Computed values

At the r²SCAN level, cubic AcVO3 [Pm-3m] shows a largest atomic moment of 1.37 μB, a magnetisation of 0.00 T, a size of the spin polarisation at Fermi level of 0.00 % and a lead of parallel spins over the best other order of -85 meV per magnetic atom. At the r²SCAN level, rhombohedral Na5Ca2 [R-3m] (remark: the magnetic order is undecided) shows a largest atomic moment of 0.06 μB, a magnetisation of 0.01 T and a size of the spin polarisation at Fermi level of 7 %.